{"compound": "In2GaAs3(1 0 0) surface", "space_group": "Cmc21, No. 36", "system": "12.3 Å film", "method": "rMS-RPBEl", "remark": "doubtful: it includes the strain energy of another functional's geometry", "specific surface energy [J m⁻²]": 0.36}
{"compound": "Hf3Ge", "space_group": "P1", "system": "neutral Hf vacancy (next to 4 Ge), 32-atom cell", "method": "r2SCAN", "density of states within about 0.4 eV of the Fermi energy [states/eV per atom]": 0.834}
{"compound": "AgP2F12", "space_group": "P-1", "system": "sheet, 2 layers", "method": "r2SCAN", "remark": "doubtful: the average over energy may be far from the value at the Fermi level itself, and can even change the other way", "density of states within about 0.2 eV of the Fermi energy [states/eV per atom]": 0.367}
{"compound": "PdGeSe4", "system": "neutral missing Se atom (VSe) (next to 2 Ge and 1 Pd) in a sheet, 36-atom cell", "method": "HSE06", "remark": "doubtful", "computed largest eigenvalue gap in the neighborhood of the Fermi level [eV]": 0.639}
{"compound": "TiRhCu4", "space_group": "F-43m, No. 216", "system": "neutral missing Ti atom (VTi), 24-atom cell", "method": "PBEsol", "density of states within about 0.4 eV of the Fermi energy [states/eV per atom]": 0.636}
{"compound": "Cd7ZnS7Te", "space_group": "R3m, No. 160", "system": "neutral interstitial S (S_i), 48-atom cell, from the pure elements", "method": "PBEsol", "remark": "doubtful: the cell, or its vacuum, may be too small for this result", "formation energy [eV]": 0.73}
{"compound": "Zn3Mo2O9", "space_group": "P21/m", "system": "Pb substituting for Mo (site 2 of 2), 1 in 4", "method": "MS1", "M_tot per cell [Bohr magnetons]": 2, "highest spin magnetic moment among all atomic sites [Bohr magnetons]": 0.743}
{"compound": "KBaSb(10-10) surface", "space_group": "P63/mmc, No. 194", "system": "10.3 Å film", "method": "PBEsol", "computed VBM–CBM gap [eV]": 0.00}
{"compound": "Al4Sb3P", "space_group": "P-43m", "method": "PBEsol", "remark": "doubtful", "static dielectric constant κ": 13.0}
{"compound": "ZrTaAlC", "space_group": "Imm2, No. 44", "method": "SOGGA", "remark": "doubtful: it includes the strain energy of another functional's geometry", "E_form [eV/atom]": -0.65}
{"compound": "Mg6In2N(1 1 1) surface", "space_group": "Fm-3m, No. 225", "system": "5.1 Å film", "method": "r²SCAN+D3(BJ)-ATM+SOC", "specific surface energy [J m⁻²]": 0.74}
{"compound": "Pt5PdZn2", "space_group": "Pbam", "method": "PBEsol", "density of states within about 0.4 eV of the Fermi energy [states/eV per atom]": 0.786}